| Crystal | Symmetry | Case | Functional | Result |
|---|---|---|---|---|
| PtNiCu2Al6 | P3m1 | - | DFT-HSE06 | density of states within about 0.2 eV of the Fermi energy 0.155 states/eV per atom |
| In2SnS | I-42d | - | MACE-MPA-0+D3(BJ) (machine-learned potential) | mean atomic volume 30.4 Å³/atom |
| Ag4Hg2Sn2SeS3Te4 | Cm | - | DFT-PBEsol | smallest first-neighbour distance of silver 2.477 angstrom; largest Ag–ligand distance in the first coordination shell 2.770 angstrom |
| NaLaZr2O6 | R3 | -2.25% uniaxial strain along [1-100] | DFT-r2SCAN | mean atomic volume 13.5 Å³/atom |
| MoNbSeTe3 | P3m1 | in the unit cell of MoVSeTe3 | SOGGA | net magnetic moment μ 0.00 μB per atom |
| Sc4TiCd5 | P4/mmm | -1% biaxial strain in the (110) plane | DFT-PBEsol | mean atomic volume 20.2 Å³/atom |
| Ti2PtNiSi2 | R3m | +2.4% uniaxial strain along [11-20] | BLYP | mean atomic volume 16.6 Å³/atom |
| Ti3Pd3Ge2Si | Imm2 | - | PBEsol+DMFT | largest local d moment surviving at long times in the paramagnet 0.042 μB; largest instantaneous d-electron local moment 1.606 μB |
| PN2F5 | Immm | - | DD-PBE0 | theoretical minimum direct energy gap 14.08 eV |
| HfNb2MoC4 | C2/m | - | DFT-r2SCAN | density of states within about 0.2 eV of the Fermi energy 0.410 states/eV per atom |
| V2Ru4ZnSi | P4/nmm | +1.5% biaxial strain in the (100) plane | MACE-MPA-0 (machine-learned potential) | mean atomic volume 13.6 Å³/atom |
| HfTiVTe6 | P3m1 | biaxial ε_∥ = +0.8%, (0001) plane | rev-vdW-DF2 | mean atomic volume 27.3 Å³/atom |
| Hf2V7C6 | P1 | - | DFT-PBEsol | formation energy -0.57 eV per atom |
| Ti3V2N4 | C2/m | at 12 GPa | DFT-HSE06 | density of states within about 0.2 eV of the Fermi energy 0.155 states/eV per atom |
| La2AgAuO4 | P-1 | +1% uniaxial strain parallel to [010] | DFT-HSE06 | mean atomic volume 18.4 Å³/atom |
| XeBr2 | I4/mmm | - | r2SCANh | theoretical minimum direct energy gap 3.280 eV |